First-principles data

| Crystal | Space group | System | Functional | Remark | Result |
|---|---|---|---|---|---|
| diffusion of the pair of substitutional Ru and a vacancy on Cu sites along the (211) twin boundary in θ-CuAl2 | - | - | r²SCAN | not checked against measurements; a path might leave an antisite behind; may depend on the cell's width; a lower path may exist | energy barrier to migration along [01-1] 1.85 eV; E_m (in-plane, ⊥ [01-1]) 1.85 eV; minimum migration barrier over directions, relative to the bulk value -0.03 eV; migration barrier in the easiest direction minus the bulk's, plus the segregation energy -0.76 eV |
| titanium monosilicide (TiSi) | Pnma, #62 | vacancy-mediated germanium diffusion, on Si's site, paired with a vacancy of Si, axes b < c < a | r²SCAN | not checked against measurements; activation energies built on it missed their lab check | activation energy for migration in the [100] direction 3.22 eV; E_m (3D), upper bound 3.25 eV; highest saddle-point energy for solute jumps, relative to the most stable solute–vacancy pair 2.79 eV |
| rutile GeO2 | P42/mnm | Fe migration by the interstitial mechanism, path: the lowest for long-range travel along one line, charge +2 | GGA-PBEsol | a change of spin could lower the barrier; not checked against measurements | activation barrier for hopping 1.02 eV; volume of migration, defined as +∂E_m/∂p 2.8 Å3 |
| Ti2CN | I41/amd, #141 | migration of the Ni_Ti–V_Ti pair, an ordered alloy | PBEsol on r2SCAN geometries | not checked against measurements; activation energies built on it missed their lab check | activation energy for migration in the [010] direction 3.41 eV; E_m (3D), upper bound 3.41 eV; highest saddle-point energy for solute jumps, relative to the most stable solute–vacancy pair 1.13 eV |